First-principles data

| Compound | Space group | Case | Functional | Remark | Substitution energy [eV] |
|---|---|---|---|---|---|
| WHfN2 | P-6m2, hexagonal | C_N, on 1 of 18 sublattice sites | PBE | - | 0.4 |
| Al | - | Si_Al, on 1 of 27 sublattice sites | PBE+D4 | doubtful: it includes the strain energy of another functional's geometry | 0.4 |
| Ga3In3P2Sb4 | P2, monoclinic | Sn_In (next to 4 Sb), on 1 of 6 sublattice sites | PET-MAD-S 1.6+D3(BJ) (machine-learned potential) | - | 0.5 |
| ordered MgAl0.5In0.5 | P2/m, monoclinic | Si_Al, on 1 of 8 sublattice sites | LDA | doubtful: it includes the strain energy of another functional's geometry | 0.3 |
| LiB4Ge | Pmmm, orthorhombic | Pb_Li, on 1 of 4 sublattice sites | PET-OMat-S (machine-learned potential) | - | 2.7 |
| pyrite FeS2 | Pa-3 | Mn substituting for Fe, 1 in 8 | PBE | - | 0.2 |
| MoGeSi | I4mm, tetragonal | Re_Mo, on 1 of 9 sublattice sites | PBE | doubtful: it includes the strain energy of another functional's geometry | 0.7 |
| ordered AlAs0.8Sb0.2 | R3m, rhombohedral | Hg_Al (site 1 of 5), on 1 of 20 sublattice sites | PBEsol | - | 1.2 |
| ordered InSb0.25P0.75 | P-43m, cubic | Ge_Sb, on 1 of 4 sublattice sites | PBE | doubtful: it includes the strain energy of another functional's geometry | 0.7 |
| Ni3Pd3Rb4S8 | C2, monoclinic | Al_Ni (site 3 of 3), on 1 of 6 sublattice sites | PBEsol | doubtful: it includes the strain energy of another functional's geometry | -0.4 |
| VCoSi | I-4m2 | Hf substituting for V, under -1% of biaxial strain in the (001) plane (on the ordered crystal's own axes), 1 in 8 | PET-OMAD-S (machine-learned potential) | - | 0.1 |
| corundum-type In2O3 | - | Ge_In, on 1 of 16 sublattice sites | r²SCAN | - | 1.3 |
| ordered Ta0.2Nb0.8N | P-6m2, hexagonal | W_Ta, on 1 of 4 sublattice sites | r²SCAN | - | 1.6 |
| W2B | I4/mcm, tetragonal | Mo_W, -2% biaxial strain in the (001) plane, 1/16 doping | PBE | - | -0.1 |
| Cd3SSe2 | Cm | Cl substituting for S (site 1 of 2), 1 in 6 | PBEsol | - | 0.5 |
| GaSb | I-4m2, tetragonal | Se_Sb, +3% biaxial strain in the (001) plane, 1/16 doping | PBE | doubtful: it includes the strain energy of another functional's geometry | -0.1 |
| Pb2Bi2Te5 | P-3m1 | In substituting for Pb, 1 in 8 | r2SCAN+rVV10 | - | 0.2 |
| In6PAs5 | P2, monoclinic | Sn_As (site 3 of 3), on 1 of 10 sublattice sites | PET-MAD-S 1.6+D3(BJ) (machine-learned potential) | - | 1.6 |
| ordered W0.5Mo0.5Se0.5Te1.5 | P3m1, trigonal | Bi_Se, on 1 of 4 sublattice sites | optB88-vdW | doubtful: it includes the strain energy of another functional's geometry | 1.9 |
| γ-InSe | R3m | Si substituting for In (site 1 of 2), 1 in 14 | PBE+D3(BJ) | - | 1.6 |
| L21 SnCo2V | - | Sb_Sn, on 1 of 8 sublattice sites | MACE-MPA-0 (machine-learned potential) | - | 0.3 |
| YGe2NbO8 | I-4, tetragonal | In_Ge (site 1 of 2), on 1 of 4 sublattice sites | LDA | doubtful: it includes the strain energy of another functional's geometry | 2.0 |
| NbTaO5 | Pm, monoclinic | N_O (next to 2 Ta), on 1 of 20 sublattice sites | SevenNet-0+D3(BJ) (machine-learned potential) | - | 4.9 |
| CaCu5-type Ni5Y | - | Ca_Y, on 1 of 6 sublattice sites | PBE | - | 1.3 |